r²SCAN+D3(BJ)-ATM predicts that Ti_Hf in tetragonal perovskite HfSrO3 (1/6 substitution) has a substitution energy of 1.13 eV.
GGA-PBEsol predicts that MoRh3Zn2 [P4/mmm] has a formation energy of -0.33 eV/atom.
HSEsol+SOC predicts that the Ir2Sc3Mg(110) surface [P4/mmm] (film thickness 6.6 Å) (remark: doubtful: it includes the strain energy of another functional's geometry) has a surface energy of 1.64 J/m2.
GGA-PBEsol predicts that NiBa2P [R3m] has a lowest optical phonon at the zone centre (negative if imaginary) of 62.61 cm⁻¹.
GGA-PBEsol predicts that Vac_Sn⁰ (next to 1 S and 5 Se) in a sheet of Sn3S2Se4 (27-site supercell) has an electron affinity of 4.98 eV.
AM05 predicts that Mn_Ir in AlCoIrTi [F-43m] (1/8 substitution) has a density of states within about 0.4 eV of the Fermi level of 0.541 states/eV per atom, a spin polarisation near the Fermi level of 32.33 %, a net spin moment of the cell of 6.073 μB and a largest spin moment on one atom of 0.804 μB.
rev-vdW-DF2 gives half-Heusler IrZrAs (remark: doubtful: it includes the strain energy of another functional's geometry) a formation energy of -0.90 eV/atom.
r²SCAN gives Vac_O⁰ (site 2 of 3) in Lu2Ge2O7 [C2/m] (33-site supercell) a theoretical widest gap near the Fermi level of 3.537 eV and a theoretical gap between filled and empty levels of 3.537 eV.
SCAN+rVV10 predicts that the ZnBeS2(100) surface [Pna21] (film thickness 15.5 Å) has an electron affinity of 2.86 eV.
GGA-PBEsol gives Mn6CN2 [P-31m] a formation energy of -0.32 eV/atom.
GGA-PBEsol predicts that In6AuAg2Ni3Pd3 [R3] has a volume of 17.7 Å³/atom.
r²SCAN predicts that a neutral Zr vacancy in Zr2MoSi6 [C222] (36-atom cell) has a density of states within about 0.4 eV of the Fermi level of 0.321 states/eV per atom.
r²SCAN gives Ce_Ti in SnTi3 [Pm-3m] (1/24 substitution) a density of states within about 0.4 eV of the Fermi level of 1.329 states/eV per atom.
RPA@r²SCAN gives Ga3SiCN3 [Pm] a formation energy of -0.59 eV/atom.
r²SCAN gives the IrMo(110) surface [P4/mmm] (film thickness 5.8 Å) a density of states within about 0.2 eV of the Fermi level of 1.044 states/eV per atom.
WC predicts that the Rh2B(010) surface [Pnma] (film thickness 7.5 Å) has a density of states within about 0.2 eV of the Fermi level of 1.060 states/eV per atom.
GGA-PBEsol gives the Ge4Si(001) surface [I41/amd] (H-terminated 14.0 Å slab) a surface energy relative to the bulk and H2 molecules of 0.570 J/m².
r²SCAN predicts that Al2SrAs2 [R-3m] has a lattice constant a of 4.047 Å and a lattice constant c of 26.23 Å.
vdW-DF predicts that Sn_Ta in beta-TaLi3O4 (1/4 substitution) has a net spin moment of the cell of 1 μB and a largest spin moment on one atom of 0.335 μB.
r²SCAN predicts that the (10-10) surface of AuIn [P63/mmc] (7.4 Å film) has a mean distance to the nearest neighbour of 2.785 Å, a distance between the film's outermost nuclei of 5.713 Å and a shortest distance between two atoms of 2.784 Å.
v2-sregTM predicts that RuTa [Cmmm] has a density of states within about 0.2 eV of the Fermi level of 0.857 states/eV per atom and a mean Fermi velocity of 4.481 10⁵ m/s.
DFT-LDA predicts that the AlIn4PAs4(100) surface [I-4m2] (film thickness 8.4 Å) has an ionization energy of 5.21 eV.
r²SCAN gives Ir3TaSi2 [P4/mmm] an elastic constant C33 of 445.8 GPa, an elastic constant C44 of 114.1 GPa, a Poisson's ratio (Hill average) of 0.315, a longitudinal speed of sound in a polycrystal of 5.299 km/s, a transverse speed of sound in a polycrystal of 2.753 km/s and an elastic Debye temperature of 381.6 K.
MACE-MPA-0 (machine-learned potential) gives the (100) surface of UAs2 [P4/nmm] (5.9 Å film) a surface energy of 1.45 J/m2.